We ran MS2 on Zn₂CdMgO₄ (Pm) (remark: doubtful: it includes the strain energy of another functional's geometry) and found that its mixing enthalpy with respect to Pmc21 MgZnO₂ and Pmc21 CdZnO₂ is 16.00 meV per atom.